Computed values

When an O atom (bonded to 1 Ga and 2 Zn at 1.83 to 2.04 Å) in low-density amorphous InGaZnO4 (4.75 g/cm³) (pristine, quenched model 7) is calculated with r²SCAN (remark: such values missed their lab check; a learned potential made the glass), the C_Q(¹⁷O) is 4.53 MHz and the η (EFG) is 0.63.